First-principles data

crystal  space group  system  functional  remark  result
Ti3TaS2Te5Se  Pm  -  DFT (LDA)  doubtful: it includes the strain energy of another functional's geometry  heat of formation -0.84 eV per atom
BaFeP  #129  v_Ba×, 24-atom simulation cell  DFT (PBEsol)  -  D(E) averaged from about 0.4 eV below to about 0.4 eV above EF 0.838 states/eV per atom
Cs2CaZn2SeS3  Cm  -  DFT (PBEsol)  -  aggregate compressional wave velocity VP 3.625 km s⁻¹; vt (polycrystal) 2.086 km s⁻¹; θD^el 231.6 K
Pt2AgSe4  #141  Ir_Pt, sublattice concentration 1/8  r2SCAN+SOC  doubtful: it includes the strain energy of another functional's geometry  substitution energy E_sub -0.46 eV